DFT results

barium hafnium oxide (Ba₂HfO₄) in I4/mmm; HSE06 hybrid DFT; heat of formation -3.23 eV atom⁻¹
LaRhGa4Ge2 in R-3m; r2SCAN meta-GGA; heat of formation -0.45 eV atom⁻¹
TaMoTe4 in Pmn21; r2SCAN meta-GGA; heat of formation -0.36 eV atom⁻¹
CuGeAsS in Pca21; r2SCAN meta-GGA; heat of formation -0.24 eV atom⁻¹